Task: estimate the PBEsol on HSE06 geometries result for a complex of a Mg substitutional on Al and a Zn substitutional on Al (Mg_Al–Zn_Al) in α-aluminium oxide (net charge 0, spin quantum number 1, approx. C1 local symmetry).
Answer: net unpaired spin on all aluminum atoms combined 0.00 electrons, net unpaired spin on all magnesium atoms combined 0.00 electrons, net unpaired spin on all oxygen atoms combined 1.83 electrons and net unpaired spin on all zinc atoms combined 0.18 electrons

Task: estimate the r2SCAN on HSE06 geometries result for Mg on Al's site next to Zr on Al's site in wurtzite AlN (space group P63mc) (charge +1, spin 1/2, about Cs symmetry).
Answer: net unpaired spin on all aluminum atoms combined -0.01 electrons, net unpaired spin on all magnesium atoms combined 0.02 electrons, net unpaired spin on all nitrogen atoms combined 0.98 electrons and net unpaired spin on all zirconium atoms combined 0.00 electrons